Computed values

Crystal, Symmetry, Case, observed, Method, Result
InBP₂, "R3m, no. 160", "Al at the In position (Al(In)), 1/7 substitution", -, LDA, density of states within about 0.4 eV of the Fermi level 0.098 states/eV per atom
titanium(IV) oxide(B), -, "(110) facet, 10.7-Å-thick slab", "TiO2 (phase not stated): electron affinity 4.8 eV (single crystal, (110) face, derived from measured work function minus bulk Fermi level depth, UPS and conductivity)", RPBE, electron affinity 4.29 eV
1T-tantalum disulphide, "P3̄m1, no. 164", "Sc at the Ta position (Sc(Ta)), Sc doping level: 25%", -, vdW-DF2, density of states within about 0.4 eV of the Fermi level 0.399 states/eV per atom
Hf2ZrW3N6, P-6, -, -, PET-OMat-S (machine-learned potential), shear modulus (Hill average) 145.7 GPa; Young's modulus (Hill average) 371.9 GPa; elastic constant C11 447.1 GPa; elastic constant C12 217.4 GPa; elastic constant C13 150.5 GPa; elastic constant C33 569.9 GPa